First-principles data

Task: estimate the PBEsol result for PrAg₂Ga₂ [I4/mmm, #139].
Answer: mass per unit volume 8.343 g/cc, mean nearest-neighbour (NN) spacing 2.661 Å, cell length a 4.317 Å, c-axis length 10.60 Å and mean distance between the praseodymium site and the 16 closest atoms 3.350 Å

Task: estimate the r2SCAN result for Ca₄Cu₈SnGeAs₆ [I-42m, #121].
Answer: mass per unit volume 6.076 g/cc, mean nearest-neighbour (NN) spacing 2.574 Å, cell length a 5.853 Å, c-axis length 20.89 Å and mean distance between the tin site and the 4 closest atoms 2.619 Å

Q: What does r2SCAN give for HfTi₂Pt [Ama2, #40]?
A: The mass per unit volume is 11.40 g/cc, the mean nearest-neighbour (NN) spacing is 2.640 Å, the cell length a is 5.107 Å, the b-axis length is 7.330 Å, the c-axis length is 7.303 Å and the mean distance between the hafnium site and the 14 closest atoms is 2.999 Å.

Task: estimate the r2SCAN result for LaAu₄Zn₃ [P4/mmm, #123].
Answer: mass per unit volume 11.70 g/cc, mean nearest-neighbour (NN) spacing 2.651 Å, cell length a 4.536 Å, c-axis length 7.745 Å and average first-shell bond length around the Zn site 2.608 Å

Task: estimate the r2SCAN result for Ti₄RuFe₃ [I4/mmm, #139] (I4/mmm order with 42% unlike pairs).
Answer: mass per unit volume 7.237 g/cc, mean nearest-neighbour (NN) spacing 2.571 Å, cell length a 4.209 Å and c-axis length 23.84 Å

Task: estimate the r2SCAN+rVV10 result for Ge₂Sn₂Se₃Te [Amm2, #38].
Answer: mass per unit volume 5.980 g/cc, mean nearest-neighbour (NN) spacing 2.647 Å, cell length a 8.427 Å, b-axis length 4.223 Å, c-axis length 11.66 Å and mean distance between the germanium site and the 5 closest atoms 2.901 Å

Q: What does r2SCAN give for RhCu₅ [P-3m1, #164]?
A: The mass per unit volume is 9.691 g/cc, the mean nearest-neighbour (NN) spacing is 2.530 Å, the cell length a is 2.585 Å, the c-axis length is 12.46 Å and the mean distance between the rhodium site and the 12 closest atoms is 2.605 Å.

Q: What does r2SCAN+D3(BJ) give for Ta₂Re₂S₅Te₃ [P3m1, #156]?
A: The mass per unit volume is 8.550 g/cc, the mean nearest-neighbour (NN) spacing is 2.531 Å, the cell length a is 3.363 Å, the c-axis length is 25.33 Å and the mean distance between the tantalum site and the 6 closest atoms is 2.476 Å.

Task: estimate the PBEsol result for Nd₃GeN [Pm-3m, #221].
Answer: mass per unit volume 7.929 g/cc, mean nearest-neighbour (NN) spacing 2.584 Å, cell length a 4.773 Å and mean distance between the neodymium site and the 2 closest atoms 2.387 Å

Q: What does r2SCAN give for La₂SSe₂ [C2/m, #12]?
A: The mass per unit volume is 4.615 g/cc, the mean nearest-neighbour (NN) spacing is 2.927 Å, the cell length a is 7.460 Å, the b-axis length is 13.04 Å, the c-axis length is 7.246 Å and the β (conventional cell) is 107.2 degrees.

Task: estimate the PBEsol result for YCrNi₆ [P4/mmm, #123].
Answer: mass per unit volume 8.459 g/cc, mean nearest-neighbour (NN) spacing 2.471 Å, cell length a 3.655 Å, c-axis length 7.247 Å and mean distance between the nickel site and the 12 closest atoms 2.580 Å

Q: What does r2SCAN+D3(BJ) give for C₁₂H₈AgN₅S₃ [C2, #5]?
A: The mass per unit volume is 1.938 g/cc, the mean nearest-neighbour (NN) spacing is 1.264 Å, the cell length a is 29.56 Å, the b-axis length is 5.815 Å, the c-axis length is 4.272 Å and the β (conventional cell) is 95.89 degrees.

Q: What does r2SCAN give for MoRu4Al3 [Pmmm]?
A: The mass per unit volume is 8.828 g/cc and the mean nearest-neighbour (NN) spacing is 2.607 Å.

Task: estimate the r2SCAN result for Ba₄Cu₈SnBiAs₆ [I-42m, #121].
Answer: mass per unit volume 7.246 g/cc, mean nearest-neighbour (NN) spacing 2.708 Å, cell length a 6.339 Å, c-axis length 20.93 Å and average first-shell bond length around the Cu site 2.614 Å

Q: What does HSE06 give for Al₂Ga₂BP₅ [R3m, #160] (R3m order with 0% unlike pairs)?
A: The mass per unit volume is 3.203 g/cc, the mean nearest-neighbour (NN) spacing is 2.240 Å, the cell length a is 3.736 Å and the c-axis length is 92.39 Å.

Q: What does PBEsol give for CdH₂ [Pbcn, #60]?
A: The mass per unit volume is 5.620 g/cc, the mean nearest-neighbour (NN) spacing is 1.929 Å, the cell length a is 4.619 Å, the b-axis length is 5.767 Å, the c-axis length is 5.077 Å and the mean distance between the cadmium site and the 6 closest atoms is 2.033 Å.

Q: What does r2SCAN give for Ir₃Ge [Pm-3m, #221]?
A: The mass per unit volume is 18.85 g/cc, the mean nearest-neighbour (NN) spacing is 2.725 Å, the cell length a is 3.853 Å and the mean distance between the iridium site and the 12 closest atoms is 2.725 Å.

Q: What does HSE06 give for Y₂NiZnO₆ [R-3, #148]?
A: The mass per unit volume is 6.149 g/cc, the mean nearest-neighbour (NN) spacing is 1.949 Å, the cell length a is 5.438 Å, the c-axis length is 12.59 Å and the mean distance between the nickel site and the 6 closest atoms is 1.855 Å.

Q: What does r2SCAN give for cubic ReO₃?
A: The mass per unit volume is 7.286 g/cc, the mean nearest-neighbour (NN) spacing is 1.883 Å, the cell length a is 3.765 Å and the mean distance between the rhenium site and the 6 closest atoms is 1.883 Å.
In experiments on it, the density is 7.43 g/cm³ and a = 3.734 Å (simple cubic).

Q: What does r2SCAN give for PbSi₄O₉ [P-6c2, #188]?
A: The mass per unit volume is 4.585 g/cc, the mean nearest-neighbour (NN) spacing is 1.703 Å, the cell length a is 6.416 Å, the c-axis length is 9.419 Å and the mean distance between the lead site and the 6 closest atoms is 2.689 Å.

Task: estimate the r2SCAN result for IrCu₄Al₅ [P4/mmm, #123].
Answer: mass per unit volume 7.382 g/cc, mean nearest-neighbour (NN) spacing 2.563 Å, cell length a 2.921 Å, c-axis length 15.33 Å and mean distance between the copper site and the 8 closest atoms 2.570 Å

Q: What does r2SCAN give for BaLi2Si [P63/mmc]?
A: The mass per unit volume is 3.058 g/cc, the mean nearest-neighbour (NN) spacing is 2.767 Å, the cell length a is 4.559 Å, the c-axis length is 10.82 Å and the mean distance between the lithium site and the 6 closest atoms is 2.701 Å.
As measured, BaLi2Si (Pmmn) has a density of 2.95 g/cm³ (experimental).

Task: estimate the r2SCAN result for Ta₂Zn₂C [R-3m, #166].
Answer: mass per unit volume 11.52 g/cc, mean nearest-neighbour (NN) spacing 2.393 Å, cell length a 3.030 Å and mean distance between the zinc site and the 13 closest atoms 2.959 Å

Task: estimate the r2SCAN result for V2Hf2C3 [R3m].
Answer: mass per unit volume 9.840 g/cc, mean nearest-neighbour (NN) spacing 2.130 Å, cell length a 3.145 Å, c-axis length 29.25 Å and average first-shell bond length around the V site 2.113 Å